Q: What does r2SCAN give for a neutral Ge vacancy defect (site 10 of 12) in monoclinic ordered Sn₀.₁₂₅Ge₀.₇₅Si₀.₁₂₅ (Cm, monoclinic) (48-atom cell, from the pure elements) (remark: doubtful)?
A: The energy of formation is 1.1 eV.

Q: What does N12 give for orthorhombic CdHg₂Se₄Sn (Pmn2₁, orthorhombic) (remark: doubtful)?
A: The average high-frequency dielectric constant is 9.530 and the direction-averaged n(0) is 3.087.

Task: estimate the PBEsol result for monoclinic AgCuSe₂SiTe₂Zn (C2, monoclinic).
Answer: atomic volume 25 Å^3/atom

Task: estimate the PBEsol result for a neutral F interstitial in H2PbAlO2F3 (P-1) (36-atom cell).
Answer: net spin magnetic moment per cell 1 Bohr magnetons and maximum spin magnetic moment on a single atom 0.157 Bohr magnetons

Task: estimate the HSE06 result for a neutral S vacancy defect in a sheet of Hf₂S₆Ti (36-atom cell).
Answer: conduction band minimum below the vacuum level 5.1 eV

Q: What does TASK give for monoclinic C₃CrTaTi (Cm, monoclinic)?
A: The density of states N(E) averaged over approximately EF ± 0.4 eV is 0.197 states/eV per atom and the maximum spin magnetic moment on a single atom is 2.239 Bohr magnetons.

Task: estimate the r2SCAN+rVV10 result for substitutional Hf on the Zr site in tetragonal Pd₆ScZr (P4/mmm, tetragonal) (1 in 4) (remark: doubtful).
Answer: density of states N(E) averaged over approximately EF ± 0.4 eV 0.318 states/eV per atom

Q: What does r2SCAN give for substitutional Au on the In site in indium antimonide-I (1 in 16)?
A: The unit cell dimension a is 6.530 Å, the average of the 4 shortest interatomic distances from the doping site is 2.680 Å and the per-atom volume change ΔV/V0 is -1.202 %.

Q: What does DSH give for a neutral O vacancy defect in monoclinic cesium uranyl chloride (Cs₂UO₂Cl₄) (C2/m, monoclinic) (36-atom cell)?
A: The calculated HOMO-LUMO gap is 4.877 eV, the net spin magnetic moment per cell is 2 Bohr magnetons and the maximum spin magnetic moment on a single atom is 1.413 Bohr magnetons.

Task: estimate the HISS result for tetragonal Fe₇Si (100) (I4/mmm, tetragonal) (3.9 Å film).
Answer: calculated band-gap energy 0.0 eV

Q: What does HSE06 give for the (110) surface of ZrPdNiSn (F-43m) (6.8 Å film)?
A: The WF is 4.1 eV.

Q: What does PBEsol give for orthorhombic Ga₃Mn₂Ti (Cmmm, orthorhombic)?
A: The incompressibility is 121 GPa.

Q: What does PBEsol give for the (10-10) surface of Sr2LaTe3 (P-3m1) (11.9 Å film)?
A: The surface energy per unit area is 0.8 J m-2.

Q: What does HISS give for the (100) face of tetragonal rubidium silver bismuth chloride (Rb₂AgBiCl₆) (I4/m, tetragonal) (3.7 Å film)?
A: The conduction band minimum below the vacuum level is 5.3 eV.

Task: estimate the PBEsol result for substitutional Hg on the Na site in trigonal LiNaTe₂Zn (P3m1, trigonal) (1 in 9) (remark: doubtful).
Answer: net spin magnetic moment per cell 0.499 Bohr magnetons and maximum spin magnetic moment on a single atom 0.134 Bohr magnetons

Task: estimate the PBEsol result for Ag2HgSiOTe2Se (Cm).
Answer: formation energy per atom -0.4 eV per atom